We ran DFT-r2SCAN on monoclinic PtSSe [Cm, #8] and found that its density of electronic states g(E) within roughly 0.4 eV on either side of the Fermi level is 0.118 states/eV per atom.
When monoclinic VCrSe2 [C2/m, #12] (-1% biaxial strain parallel to (001)) is calculated with DFT-PBE, the cell parameter a is 6.175 Å, the lattice parameter b is 3.827 Å, the lattice constant c is 6.068 Å, the density ρ is 6.045 g/cm3, the mean nearest-neighbour (NN) spacing is 2.572 Å and the shortest center-to-vertex distance in the Se coordination polyhedron is 2.561 Å.